First-principles data

InGaAs2, In PKA, CuAu-ordered zinc blende, PKA bonded to 4 As, 144-atom supercell, 0 K, recoil ≈3° off [111], 2° from the nearest bond direction, impact parameter 0.1 Å to the As atom 2.6 Å ahead by r2SCAN molecular dynamics => maximum displacement of the primary knock-on atom after a recoil of 6.91 eV 1.04 Å, maximum displacement of the primary knock-on atom after a recoil of 8.29 eV 1.21 Å, maximum displacement of the primary knock-on atom after a recoil of 9.95 eV 1.68 Å, maximum displacement of the primary knock-on atom after a recoil of 10.9 eV 1.67 Å, maximum displacement of the primary knock-on atom after a recoil of 11.9 eV 1.72 Å
WSe2, recoiling W atom, 2H polytype, bonded to 6 Se, 150-atom cell at 0 K, at r2SCAN+rVV10's lattice, kicked along [-1 0.5 0.5 0.29], 24° from pointing at a bonded neighbour, on a line that passes 1.0 Å from the Se atom 2.3 Å ahead by r2SCAN molecular dynamics => maximum displacement of the primary knock-on atom after a recoil of 6.91 eV 0.86 Å, maximum displacement of the primary knock-on atom after a recoil of 9.95 eV 1.11 Å, maximum displacement of the primary knock-on atom after a recoil of 14.3 eV 1.82 Å, maximum displacement of the primary knock-on atom after a recoil of 17.2 eV 2.03 Å, maximum displacement of the primary knock-on atom after a recoil of 20.6 eV 2.46 Å, maximum displacement of the primary knock-on atom after a recoil of 24.8 eV 3.22 Å
AlAs [F-43m], recoiling Al atom, bonded to 4 As, 144-atom cell at 0 K, kicked about 3° off [100], 53° from pointing at a bonded neighbour, on a line that passes 1.8 Å from the As atom 4.3 Å ahead by r2SCAN molecular dynamics => maximum displacement of the primary knock-on atom after a recoil of 6.91 eV 2.56 Å, maximum displacement of the primary knock-on atom after a recoil of 8.29 eV 3.05 Å, maximum displacement of the primary knock-on atom after a recoil of 9.95 eV 3.39 Å, maximum displacement of the primary knock-on atom after a recoil of 11.9 eV 3.66 Å, maximum displacement of the primary knock-on atom after a recoil of 14.3 eV 3.89 Å, maximum displacement of the primary knock-on atom after a recoil of 17.2 eV 4.10 Å
Si2N2O, O PKA, sinoite-type, c < b < a setting, 2-coordinated by Si, 200-atom cell, T = 0 K, PKA direction ~3° from [001], 79° from the closest bond direction, passing 0.2 Å from the O atom 4.8 Å ahead by r2SCAN molecular dynamics (remark: may be off, as a trajectory didn't conserve energy well) => maximum displacement of the primary knock-on atom after a recoil of 17.2 eV 4.89 Å